Computed values

Crystal, Symmetry, System, Theory, Remark, VBM depth below vacuum [eV]
GaAl2Sb3, P3m1, "(11-20)-oriented surface, 8.7 Å thick layer", HSE06 hybrid DFT, -, 5.15
B3SbAs2, Imm2, "(010)-oriented surface, 10.5 Å thick layer", HSEsol, -, 5.19
BaAgO2, -, "(001) slab, ≈9-Å-thick layer with the outermost Ba substituted by Mg, indices in the ordered crystal's lattice basis", PBE+D3(BJ), -, 5.09
K4HfCS6, Imm2, "(010) surface, 5.7 Å film", DFT (PBEsol), -, 4.07
ordered Hg0.5Zn0.5Se, P63mc, "(10-10)-oriented surface, 10.8 Å thick layer", r2SCAN+D3(BJ), -, 5.50
Cu2InGaO4, P-3m1, "(10-10) surface, 10.9 Å film", revPBE+D3(BJ), -, 4.81
SiSn, P-6m2, "(0001) surface, 20.9 Å film, hydrogen-capped", DFT (PBEsol), -, 4.29
Bi3SbTe4Se2, -, isolated sheet, DFT (PBE), doubtful, 5.33